Simulation summary

## CrMn2Ga (P4/mmm), (110) surface, 8.0 Å film
r2SCAN meta-GGA results
remark: doubtful
surface energy: 1.92 J/m²

## Cu4PdY5 (P4/mmm, No. 123), (1 0 1) surface plane, 10.1 Å thick
r2SCAN meta-GGA results
surface energy: 1.43 J/m²

## Ni5Ta2 (Ibam, No. 72), (1 1 0) surface plane, 11.0 Å thick
DFT-LDA results
remark: doubtful: it includes the strain energy of another functional's geometry
surface energy: 2.63 J/m²

## AgNiSc2 (P4/mmm, No. 123), (1 1 0) surface plane, 4.5 Å thick
DFT (PBEsol) results
surface energy: 1.25 J/m²

## SnRbCl3 (P21/m, No. 11), (1 0 0) surface plane, 5.5 Å thick
HSE06 hybrid DFT results
surface energy: 0.09 J/m²

## Sn4CdSe5 (I4/m, No. 87), (1 1 0) surface plane, 13.2 Å thick
HISS results
remark: doubtful: it includes the strain energy of another functional's geometry
surface energy: 0.12 J/m²

## GaRhRuZr (F-43m, No. 216), (1 1 0) surface plane, 8.8 Å thick
r²SCAN+SOC results
remark: doubtful: it includes the strain energy of another functional's geometry
surface energy: 2.11 J/m²

## stannite Cu2CdGeSe4 (I-42m), (100) surface, 8.6 Å film
PET-MAD-S 1.6 (machine-learned potential) results
surface energy: 0.75 J/m²

## TaTi2Si2 (P4/mbm, No. 127), (1 0 1) surface plane, 9.0 Å thick
DFT (PBEsol) results
surface energy: 2.76 J/m²

## Ir2Zr2La (I4/mmm, No. 139), (1 0 0) surface plane, 9.0 Å thick
HSE06 hybrid DFT results
remark: doubtful: it includes the strain energy of another functional's geometry
surface energy: 1.65 J/m²

## Sn2BeMgAs4 (I-4, No. 82), (1 0 0) surface plane, 8.7 Å thick
r2SCAN meta-GGA results
surface energy: 0.88 J/m²

## Ag3AuBa3 (C2/m, No. 12), (1 0 0) surface plane, 11.2 Å thick
DFT (PBEsol) results
surface energy: 0.50 J/m²

## Sc2AsSb (P4/mmm, No. 123), (1 1 0) surface plane, 8.4 Å thick
DFT (PBEsol) results
surface energy: 0.66 J/m²

## Zr3FeCu (C2/m), (100) surface, 15.7 Å film
DFT (PBEsol) results
surface energy: 1.87 J/m²

## Pb5STe4 (C2/m), (010) surface, 6.7 Å film
PET-OMat-S (machine-learned potential) results
surface energy: 0.40 J/m²

## Ni3Cu4 (C2/m), (100) surface, 5.4 Å film
MEAM (force field) results
surface energy: 1.66 J/m²